| Compound | Case | Functional | Remark | Result |
|---|---|---|---|---|
| transfer of one oxygen atom from HCOOH* to the surface, leaving CHOH*, on Rh(111) initially covered with 1.9 Cp rings/nm² | slab area 1.57 × 10⁻¹⁴ cm² per cell | rev-vdW-DF2 | this method missed its lab check on clean surfaces' barriers | reverse reaction barrier with respect to separately adsorbed products 0.77 eV |
| dissociation of adsorbed CH3CH2OH into adsorbed CH3CH2O and H on CO-precovered Ru(0001) (9.8 CO per nm²) | slab area 1.02 × 10⁻¹⁴ cm² per cell | RPBE//rev-vdW-DF2 | the barrier may be too high, as the path starts above the reactants' lowest state | reverse reaction barrier with respect to separately adsorbed products 1.10 eV; transition-state destabilisation relative to the clean surface, both energies referenced to the gas (positive = less stable) 0.59 eV |
| dissociation of adsorbed CH2CHCH2 into CH2CCH2* and H* on Ni-terminated δ-Ni2Si(100) (lattice parameters b < a < c) bearing 1.9 Cl atoms per nm² | slab area 1.05 × 10⁻¹⁴ cm² per cell | RPBE//rev-vdW-DF2 | the layer rearranges into a higher form than its reference, and a lower one may exist | reverse reaction barrier with respect to separately adsorbed products 0.23 eV |
| surface reaction Si3H8* → SiH3SiH2SiH2* + H* on the silicon-terminated (111) face of C54-phase TiSi2 at an initial CH3CH(CH3)O coverage of 4.4 per nm² | slab area 1.36 × 10⁻¹⁴ cm² per cell | optB88-vdW//rev-vdW-DF2 | the same calculation in rev-vdW-DF2 missed its lab check on clean surfaces' barriers; the surface itself rearranges; the layer rearranges into a higher form than its reference, and a lower one may exist; the layer has a lower arrangement that the search missed; the saddle has no imaginary mode on a rigid slab; counts from the reactant's rearranged layer; the top may be too high, as its layer is in a higher form than the reactant's; the search may have missed a lower arrangement of the layer; the barrier may be too low, as DFT didn't follow the whole path | reverse reaction barrier with respect to separately adsorbed products 1.86 eV |
| reaction SiH2Cl2* → SiH2Cl* + Cl* on Si-terminated Mo3Si(110) precovered with 3.0 CO per nm² | slab area 1.35 × 10⁻¹⁴ cm² per cell | r2SCAN+rVV10//rev-vdW-DF2 | the same calculation in rev-vdW-DF2 missed its lab check on clean surfaces' barriers | reverse reaction barrier with respect to separately adsorbed products 0.27 eV; transition-state level on the energy profile, with the gas-phase reactant as zero -1.24 eV; transition-state destabilisation relative to the clean surface, both energies referenced to the gas (positive = less stable) 0.11 eV |
| reaction Si2H6* + Cl* → SiH3SiH2* + HCl* on Si-terminated MnP-type RhSi(011) (axes b < a < c) precovered with 8.8 Cl per nm² | slab area 1.58 × 10⁻¹⁴ cm² per cell | optB88-vdW//rev-vdW-DF2 | the same calculation in rev-vdW-DF2 missed its lab check on clean surfaces' barriers; an adsorbed state may be short-lived; DFT didn't follow the whole path | reverse reaction barrier with respect to separately adsorbed products 1.10 eV |
| the reaction H2* → 2 H* on Al-terminated RuAl(100) precovered with 3.7 N(CH3)2 per nm² | 1.07 nm² cell | optB88-vdW//rev-vdW-DF2 | the same calculation in rev-vdW-DF2 missed its lab check on clean surfaces' barriers; the layer has a lower arrangement that the search missed; counts from the reactant's rearranged layer | reverse reaction barrier with respect to separately adsorbed products 1.26 eV; transition-state level on the energy profile, with the gas-phase reactant as zero 0.90 eV; transition-state destabilisation relative to the clean surface, both energies referenced to the gas (positive = less stable) 0.05 eV |
| dissociation of adsorbed Si2H6 into adsorbed SiH3SiH2 and H on the Cl-covered, Si-terminated NiSi2(111) surface (9.5 Cl nm⁻²) | slab area 1.15 × 10⁻¹⁴ cm² per cell | RPBE//rev-vdW-DF2 | the surface itself rearranges; the layer rearranges into a higher form than its reference, and a lower one may exist | reverse reaction barrier with respect to separately adsorbed products 0.94 eV; transition-state level on the energy profile, with the gas-phase reactant as zero 2.73 eV |
| CHCHC* → CHC* + CH* over CsCl-type RuSi(110) terminated by Ru and Si, Si precoverage 14.4 nm⁻² | slab area 0.97 × 10⁻¹⁴ cm² per cell | rev-vdW-DF2 | this method missed its lab check on clean surfaces' barriers; the surface itself rearranges; an adsorbed state may be short-lived; the barrier may be far too high, as the path may not begin at the reactant's lowest pose; the products may have a lower form, or attract | reverse reaction barrier with respect to separately adsorbed products 2.00 eV |
| surface step Al(CH3)3(ads) → Al(CH3)2(ads) + CH3(ads) on Al/Ni-terminated NiAl(110) with a preadsorbed CH2CHCH2 coverage of 3.2 nm⁻² | slab area 0.94 × 10⁻¹⁴ cm² per cell | RPBE//rev-vdW-DF2 | the saddle has no imaginary mode on a rigid slab | reverse reaction barrier with respect to separately adsorbed products 0.79 eV |
| the reaction Si2H6* → SiH3SiH2* + H* on Co/Si-terminated CoSi(100) precovered with 8.5 Cl per nm² | 1.17 nm² cell | r2SCAN+rVV10//rev-vdW-DF2 | the same calculation in rev-vdW-DF2 missed its lab check on clean surfaces' barriers; the surface itself rearranges; the layer rearranges into a higher form than its reference, and a lower one may exist; the slab's lower magnetic state isn't used | reverse reaction barrier with respect to separately adsorbed products 0.68 eV |
| bond cleavage in CH3CH2I* to yield CH2CH2I* and H* on Ir(111) with an acetylacetonate adlayer of 3.1 ligands nm⁻² | 1.61 nm² cell, acac: acetylacetonate | r2SCAN+rVV10//rev-vdW-DF2 | the same calculation in rev-vdW-DF2 missed its lab check on clean surfaces' barriers; the layer rearranges into a higher form than its reference, and a lower one may exist; an adsorbed state may be short-lived; the layer rearranges into a lower form than its reference; the layer has a lower arrangement that the search missed; the barrier may be too high, as the path starts above the reactants' lowest state; the search may have missed a lower arrangement of the layer | reverse reaction barrier with respect to separately adsorbed products 1.53 eV |